[r2SCAN] Li2HfWO6 [R3]: elastic shear modulus = 87 GPa, Young's modulus of elasticity = 213 GPa